{"formula": "tetragonal Mn2B", "sg": "#140", "case": "under biaxial strain of +2% in the (100) plane, other dimensions fixed", "xc": "r2SCAN", "remark": "without LO-TO splitting", "highest optical phonon frequency at Γ [cm^-1]": 602}
{"formula": "orthorhombic SiC", "sg": "#44", "case": "under biaxial strain of +3% in the (001) plane, other dimensions fixed", "xc": "LDA", "calculated Eg^dir [eV]": 1.476, "experimental value": "unstrained SiC (3C, F-43m): smallest direct gap 6.0 eV (298 K)"}